Simulation summary

formula  symmetry  theory  remark  ΔE$_f$ [eV per atom]
monoclinic Al$_2$TaVO$_8$  Cm  r2SCAN+rVV10  doubtful: it includes the strain energy of another functional's geometry  -3.05
SrAg4Sb2  R-3m  DFT (PBE)  -  -0.31
trigonal Hf$_8$Mo$_4$CN$_3$  P$\bar{3}$m1  r2SCAN meta-GGA  -  -0.67
rhombohedral Li$_2$NbAsO$_6$  R3  PW91  doubtful: it includes the strain energy of another functional's geometry  -2.04